Computed values

Q: What does HSE06 give for HfZr2S3Se3 (P3m1) (-3% uniaxial strain along [11-20])?
A: The theoretical energy band gap is 0.92 eV.